Q: What does r2SCAN+rVV10 give for AlCuMn$_2$ (space group P4/nmm)?
A: The formation energy is -0.19 eV/atom.

Q: What does r2SCAN+rVV10 give for Zn$_3$TlPS$_3$ (space group R3m)?
A: The magnetic moment is 0.00 μB/atom.

Task: estimate the HSE06 result for Na$_4$ON$_6$ (space group Cmce).
Answer: computed band gap 3.92 eV

Q: What does r²SCAN give for C15 Ni$_2$Ca (space group Fd-3m) (remark: the magnetic order is undecided)?
A: The magnetic moment is 0.13 μB/atom.

Task: estimate the HSEsol result for CdCaS$_2$ (space group P3m1).
Answer: volume 24.0 Å³/atom

Q: What does HSE06 give for MgCsH$_3$ (space group R-3m)?
A: The computed band gap is 3.67 eV.

Task: estimate the r²SCAN result for NaRh4S8 (space group R3m) (remark: the magnetic order is undecided).
Answer: largest atomic moment 0.19 μB, magnetisation 0.07 T, size of the spin polarisation at Fermi level 53 % and lead of parallel spins over the best other order 0.0 meV per magnetic atom

Q: What does r2SCAN+rVV10 give for Ra$_2$P$_2$S$_6$ (space group P2$_1$/c)?
A: The magnetic moment is 0.00 μB/atom.

Task: estimate the r²SCAN result for InV$_2$C (space group P6$_3$/mmc).
Answer: bulk modulus 166 GPa

Task: estimate the r²SCAN result for InScO$_3$ (space group R-3) (remark: without LO-TO splitting).
Answer: highest zone-center phonon 632 cm-1

Task: estimate the PBE result for TlAg5S3 (space group P63/mcm).
Answer: formation energy -0.14 eV/atom

When SnFeAg2Se4 (phase not stated) is measured, the formation enthalpy is -251.8 kJ/mol (298 K, EMF of galvanic cells).
Q: What does r2SCAN+rVV10 give for SnFeAg$_2$Se$_4$ (space group Pmn2$_1$)?
A: The formation energy is -0.28 eV/atom.